Simulation summary

revPBE run on tetragonal AgPt (#123) (remark: doubtful: the cell and its end members may not have kept one structure) finished: mixing energy relative to Ag and Pt in the Fm-3m structure = 52.81 meV/atom